| Compound | Case | Theory | Remark | Result |
|---|---|---|---|---|
| clean monoclinic HfO₂(1̄11) slab | C atom (in C2H6ClSi; bonded to 3 H and Si; one of 2 alike) of reacted SiMe2Cl2 (split into C2H6ClSi (on Hf and O) and Cl (on Hf)), coverage 0.76 per nm² | r2SCAN ΔSCF on r2SCAN+rVV10 geometries | its lab check passed, but had no case like this; other products may be lower | C 1s BE (vs. E_vac of the adsorbate-free surface, one-point calibration to experiment) 289.77 eV |
| bare Ge(100) p(2×2) surface with tilted dimers | C atom (bonded to 2 C and F; one of 2 alike) of intact adsorbed hexafluorobutadiene, coverage 0.78 per nm² | HSE06 ΔSCF on r2SCAN+rVV10 geometries | its lab check passed, but had no case like this; less sure, as electrons probably drifted into a level that the hole pulls down | C 1s BE (vs. E_vac of the adsorbate-free surface, one-point calibration to experiment) 291.70 eV |
| bare W(110) surface | C atom (bonded to 3 C, and to W of the surface) of intact adsorbed benzaldehyde, coverage 0.88 per nm² | RPBE ΔSCF on r2SCAN+rVV10 geometries | its lab check passed, but had no case like this | C 1s binding energy (referenced to the Fermi level, calibrated to one measured line) 284.54 eV |
| trimethylsilylated α-cristobalite SiO₂(101) (2.4 OSiMe3/nm², 2.4 OH/nm²) | C atom (in a molecule with no bond to the surface; bonded to 3 H and C) of intact adsorbed butanal, coverage 0.61 per nm² | r2SCAN ΔSCF on r2SCAN+rVV10 geometries | its lab check passed, but had no case like this; one of several forms of this termination; at best metastable, as a reacted form is lower | C 1s BE (vs. E_vac of the adsorbate-free surface, one-point calibration to experiment) 290.13 eV |
| bixbyite In₂O₃ exposing an adsorbate-free (111) plane | C atom (bonded to 3 H and C) of intact adsorbed acetic acid, coverage 0.56 per nm² | PBEsol ΔSCF on r2SCAN+rVV10 geometries | at best metastable, as a reacted form is lower | C 1s BE (vs. E_vac of the adsorbate-free surface, one-point calibration to experiment) 289.20 eV |
| bare Pt(111) surface | C atom (in C5MoO5; bonded to O, and to 3 Pt of the surface) of reacted Mo(CO)6 (split into C5MoO5 (on Pt) and CO (on Pt)), coverage 0.94 per nm² | RPBE ΔSCF on r2SCAN+rVV10 geometries | its lab check passed, but had no case like this; other products may be lower | C 1s binding energy (referenced to the Fermi level, calibrated to one measured line) 285.73 eV |
| Si(100)-(2×1):Cl with Cl–Si–Si–Cl dimers | C atom (in C4H11O3P; bonded to 2 H, C and P) of reacted BuPO3H2 (bonded to the surface, from which Cl came loose), coverage 0.42 per nm² | HSE06 ΔSCF on r2SCAN+rVV10 geometries | its lab check passed, but had no case like this; other products may be lower | C 1s BE (vs. E_vac of the adsorbate-free surface, one-point calibration to experiment) 291.21 eV |
| bare Cu(100) | C atom (bonded to H, O and 2 C) of intact adsorbed iPrOH, coverage 0.99 per nm² | RPBE ΔSCF on r2SCAN+rVV10 geometries | - | C 1s binding energy (referenced to the Fermi level, calibrated to one measured line) 286.80 eV |
| clean monoclinic ZrO₂(1̄11) slab | C atom (bonded to 3 H and C; one of 4 alike) of intact adsorbed Zr(NEtMe)4, coverage 0.75 per nm² | HSE06 ΔSCF on r2SCAN+rVV10 geometries | its lab check passed, but had no case like this | C 1s BE (vs. E_vac of the adsorbate-free surface, one-point calibration to experiment) 289.74 eV |
| bare Ru(0001) surface | C atom (bonded to N and 3 C; one of 2 alike) of intact adsorbed SiH2(NHtBu)2, coverage 0.63 per nm² | RPBE ΔSCF on r2SCAN+rVV10 geometries | its lab check passed, but had no case like this; at best metastable, as a reacted form is lower | C 1s binding energy (referenced to the Fermi level, calibrated to one measured line) 285.83 eV |
| bare Al(111) surface | C atom (bonded to H, O and 2 C) of intact adsorbed iPrOH, coverage 0.91 per nm² | PBEsol ΔSCF on r2SCAN+rVV10 geometries | its lab check passed, but had no case like this; the hole is probably overscreened in this small cell | C 1s binding energy (referenced to the Fermi level, calibrated to one measured line) 287.36 eV |
| bare Ta(110) surface | C atom (bonded to H, N and C, and to Ta of the surface; C-N 1.45 Å, C-C 1.50 Å, C-surface Ta 2.35 Å) of intact adsorbed pyridine, coverage 0.81 per nm² | PBEsol ΔSCF on r2SCAN+rVV10 geometries | its lab check passed, but had no case like this | C 1s binding energy (referenced to the Fermi level, calibrated to one measured line) 284.82 eV |
| Mo(110)-(2×1) with 0.5 ML of O in threefold hollow sites | C atom (in C3H7O; bonded to 3 H and C; one of 2 alike) of reacted Ti(OiPr)4 (split into C9H21O3Ti (on Mo and O) and C3H7O (on Mo)), coverage 0.55 per nm² | RPBE ΔSCF on r2SCAN+rVV10 geometries | its lab check passed, but had no case like this; other products may be lower | C 1s binding energy (referenced to the Fermi level, calibrated to one measured line) 284.82 eV |
| non-passivated (112̄0) surface of 4H-SiC | C atom (in C4H12NSi; bonded to 3 H and Si; one of 2 alike) of reacted SiMe3(NMe2) (split into C4H12NSi (on C and Si) and CH3 (on Si)), coverage 0.93 per nm² | PBEsol ΔSCF on r2SCAN+rVV10 geometries | its lab check passed, but had no case like this; other products may be lower | C 1s BE (vs. E_vac of the adsorbate-free surface, one-point calibration to experiment) 290.07 eV; binding energy offset of the carbon 1s photoemission peak from the substrate's own peak 1.97 eV |
| anatase TiO₂(001) hydroxylated to 4.7 terminal OH groups/nm² | C atom (in C4H10AlO; bonded to 3 H and C; one of 2 alike) of the adsorbed product of the step O-H* + AlMe2(OiPr) → O-AlMe(OiPr)* + CH4, coverage 0.78 per nm² | PBEsol ΔSCF on r2SCAN+rVV10 geometries | its lab check passed, but had no case like this; the real surface's full reconstruction is left out; the product may have lower forms | C 1s BE (vs. E_vac of the adsorbate-free surface, one-point calibration to experiment) 289.93 eV |
| hydroxylated α-Al2O3(0001), with 15.3 bridging OH per nm² | C atom (in a molecule with no bond to the surface; bonded to 2 H, O and C) of intact adsorbed BuOH, coverage 0.73 per nm² | PBEsol ΔSCF on r2SCAN+rVV10 geometries | - | C 1s BE (vs. E_vac of the adsorbate-free surface, one-point calibration to experiment) 291.01 eV |